{"compound": "Cs2LaLuS4", "space_group": "P-3m1", "system": "Hf substituting for La, 1 in 4", "method": "r²SCAN", "remark": "doubtful", "net spin moment of the cell [μB]": 0.333, "largest spin moment on one atom [μB]": 0.063}
{"compound": "Sr2SnO4", "space_group": "Cmce", "system": "W incorporated on the Sn sublattice, sublattice concentration 1/4", "method": "r²SCAN", "net spin moment of the cell [μB]": 2}
{"compound": "YAlGeO5", "space_group": "Pbam", "system": "Si incorporated on the Al sublattice, sublattice concentration 1/4", "method": "r2SCAN-L", "net spin moment of the cell [μB]": 0.944, "largest spin moment on one atom [μB]": 0.144}
{"compound": "AgPS4", "space_group": "P-1", "system": "Ge incorporated on the P sublattice, sublattice concentration 1/6", "method": "DFT-LDA", "remark": "doubtful: the moment doesn't fit the electron count, so bands are partly filled on this k-mesh", "net spin moment of the cell [μB]": 0.692, "largest spin moment on one atom [μB]": 0.127}
{"compound": "t-HfO2", "system": "vanadium incorporated on the Hf sublattice, doped with 25% vanadium", "method": "rSCAN", "net spin moment of the cell [μB]": 1, "largest spin moment on one atom [μB]": 0.938}
{"compound": "1T-SnSe2", "space_group": "P-3m1", "system": "vanadium incorporated on the Sn sublattice, doped with 25% vanadium", "method": "r2SCAN+rVV10", "remark": "doubtful: the moment doesn't fit the electron count, so bands are partly filled on this k-mesh", "net spin moment of the cell [μB]": 1.554, "largest spin moment on one atom [μB]": 1.621}
{"compound": "AgHg2AlTe4", "space_group": "I-42m", "system": "Au substituting for Hg, 1 in 8", "method": "r2SCAN+D4", "remark": "doubtful", "net spin moment of the cell [μB]": 0.250, "largest spin moment on one atom [μB]": 0.037}
{"compound": "Al5Sb3Te3", "space_group": "Pm", "system": "P incorporated on the Te sublattice (2-fold site), sublattice concentration 1/9", "method": "r²SCAN", "net spin moment of the cell [μB]": 1, "largest spin moment on one atom [μB]": 0.421}
{"compound": "CsMg2Zn2As3", "space_group": "Pmmm", "system": "neutral As interstitial, supercell size: 32 atoms", "method": "r2SCAN+D3(BJ)-ATM", "remark": "doubtful", "net spin moment of the cell [μB]": 0.333, "largest spin moment on one atom [μB]": 0.066}
{"compound": "Cs2RbK2CuSb2", "space_group": "R-3m", "system": "neutral Cu vacancy defect, supercell size: 32 atoms", "method": "DFT-LDA", "remark": "doubtful: the moment doesn't fit the electron count, so bands are partly filled on this k-mesh", "net spin moment of the cell [μB]": 0.800, "largest spin moment on one atom [μB]": 0.104}
{"compound": "MnHfF6", "space_group": "Fm-3m", "system": "neutral Hf vacancy defect, supercell size: 32 atoms", "method": "PBEsol+U", "net spin moment of the cell [μB]": 16, "largest spin moment on one atom [μB]": 4.549}
{"compound": "SrV3O7", "space_group": "Pmmn", "system": "Fe incorporated on the vanadium sublattice (10-fold site), doped with 8.33% iron", "method": "GGA-PBEsol", "remark": "doubtful: the moment doesn't fit the electron count, so bands are partly filled on this k-mesh", "net spin moment of the cell [μB]": 14.43, "largest spin moment on one atom [μB]": 3.257}